1. LiCaPb (P-6m2): DFT-r2SCAN volumetric mass density 5.46 g/cm3, E_compound − E_competing phases -23 meV per atom, cohesive energy per atom 2.76 eV atom⁻¹, DOS at the Fermi level 0.33 per eV per atom
2. NaCuH3 (I4/mcm): DFT-r2SCAN volumetric mass density 3.57 g/cm3, E_compound − E_competing phases 53 meV per atom, cohesive energy per atom 2.48 eV atom⁻¹, DOS at the Fermi level 0.11 per eV per atom
3. LiLuTe2 (P-3m1): r2SCAN+rVV10 volumetric mass density 6.68 g/cm3, E_compound − E_competing phases -47 meV per atom, cohesive energy per atom 4.26 eV atom⁻¹
4. Ba2Ti2SiO8 (Pc): DFT-r2SCAN volumetric mass density 4.29 g/cm3, E_compound − E_competing phases 39 meV per atom, cohesive energy per atom 6.45 eV atom⁻¹
5. Cs3Cu3P2 (R-3m): r2SCAN+rVV10 volumetric mass density 4.84 g/cm3, E_compound − E_competing phases -30 meV per atom, cohesive energy per atom 3.12 eV atom⁻¹
6. PdGa (Pm-3m): DFT-r2SCAN volumetric mass density 10.03 g/cm3, E_compound − E_competing phases 96 meV per atom, cohesive energy per atom 4.03 eV atom⁻¹, DOS at the Fermi level 0.32 per eV per atom
7. Li2ZnGa (F-43m): DFT-r2SCAN volumetric mass density 4.35 g/cm3, E_compound − E_competing phases -7 meV per atom, cohesive energy per atom 2.20 eV atom⁻¹, DOS at the Fermi level 0.22 per eV per atom
8. MgAlGe (P4/nmm): DFT-r2SCAN volumetric mass density 3.64 g/cm3, cohesive energy per atom 3.06 eV atom⁻¹, DOS at the Fermi level 0.196 per eV per atom
9. SrSb2O2(CO3)2 (Ccc2): DFT-PBEsol volumetric mass density 4.79 g/cm3
10. CaB2O4-I: r2SCAN+rVV10 volumetric mass density 2.76 g/cm3, E_compound − E_competing phases 26 meV per atom, cohesive energy per atom 6.69 eV atom⁻¹ [expt.: density = 2.7 g/cm³ (orthorhombic)]
11. ordered K0.4Na0.6AuH3 (Fmmm): DFT-r2SCAN volumetric mass density 6.02 g/cm3, E_compound − E_competing phases 37 meV per atom, cohesive energy per atom 2.45 eV atom⁻¹
12. LiCd2BrCl4 (P3m1): r2SCAN+D4 volumetric mass density 3.75 g/cm3, E_compound − E_competing phases 36 meV per atom
13. VRh2B2 (P3_1): DFT-r2SCAN volumetric mass density 8.78 g/cm3, E_compound − E_competing phases 90 meV per atom, cohesive energy per atom 6.08 eV atom⁻¹, DOS at the Fermi level 0.40 per eV per atom
14. Sr2PbMoO6 (R3): DFT-r2SCAN volumetric mass density 6.22 g/cm3, cohesive energy per atom 5.36 eV atom⁻¹
15. CaMn2P2 (P-3m1): r2SCAN+rVV10 volumetric mass density 3.65 g/cm3, E_compound − E_competing phases -115 meV per atom, cohesive energy per atom 4.23 eV atom⁻¹
16. LiMgPt2Sb2 (P-4m2): DFT-r2SCAN volumetric mass density 9.14 g/cm3, cohesive energy per atom 4.01 eV atom⁻¹, DOS at the Fermi level 0.47 per eV per atom
17. Bi4Re2O13 (Pc): r2SCAN+rVV10 volumetric mass density 7.59 g/cm3, E_compound − E_competing phases 18 meV per atom, cohesive energy per atom 4.89 eV atom⁻¹
18. Ba2MoO5 (P4mm): DFT-r2SCAN volumetric mass density 5.27 g/cm3, cohesive energy per atom 5.72 eV atom⁻¹
19. CaPa2N4 (Pnma): DFT-r2SCAN volumetric mass density 8.85 g/cm3, E_compound − E_competing phases 2 meV per atom, cohesive energy per atom 6.67 eV atom⁻¹
20. CsBTeS (Immm): r2SCAN+rVV10 volumetric mass density 3.59 g/cm3, cohesive energy per atom 3.86 eV atom⁻¹
21. KSnSb (R3m): r2SCAN+rVV10 volumetric mass density 4.28 g/cm3, E_compound − E_competing phases 15 meV per atom, cohesive energy per atom 2.81 eV atom⁻¹
22. 4H-SnSe2 (P63mc): r2SCAN+rVV10 volumetric mass density 5.82 g/cm3, E_compound − E_competing phases -67 meV per atom, cohesive energy per atom 3.40 eV atom⁻¹ [expt.: SnSe2 (P-3m1): cohesive energy = 3.03 eV per atom (heats of formation); SnSe2 (trigonal, P-3m1): density = 6.01 g/cm³]
23. Zr2Cu2Ga (P4/mbm): DFT-r2SCAN volumetric mass density 7.46 g/cm3, cohesive energy per atom 4.74 eV atom⁻¹, DOS at the Fermi level 0.637 per eV per atom
24. Ca3Rh4Sn4 (I-43m): DFT-r2SCAN volumetric mass density 6.57 g/cm3, E_compound − E_competing phases 19 meV per atom, cohesive energy per atom 4.42 eV atom⁻¹, DOS at the Fermi level 0.41 per eV per atom